Simulation summary

C$_{2}$SiTi(10-10) surface [P6$_{3}$mc], t$_{film}$ = 5.5 Å by DFT (PBE) → γ$_{surf}$ 1.7 J m-2